First-principles data

Calculations on a two-dimensional structure of BiSbSeTe2 (Pm) (1-layer-thick film) with r²SCAN+D3(BJ) (remark: doubtful) yield a VBM depth below vacuum of 5.12 eV.
Calculations on a two-dimensional structure of ordered GeSe0.5Te0.5 (P2_1/m) (1-layer-thick film) with LDA yield a VBM depth below vacuum of 4.22 eV.